## Cd2SiGeP4 in #82
B3PW91 results
remark: doubtful: it includes the strain energy of another functional's geometry
CdGeP2–CdSiP2 mixing energy (I-42d endmembers as reference): -0.164 meV atom⁻¹